Compound & Symmetry & Case & Functional & Remark & Phonon MFP at 50% thermal conductivity accumulation [nm] \\
\hline
rhombohedral zinc indium gallium oxide (ZnInGaO$_4$) & R3m & Y substituting for Ga ($\mathrm{Y_{Ga}}$), ordered crystal model, 1E20/cm3 uncharged defects, 300 K, relaxation-time approx. & HSE06 (partly with r2SCAN force constants) + T-matrix and Boltzmann transport & the same calculation in r2SCAN missed its lab check; the real, disordered material conducts heat much less well & 180 \\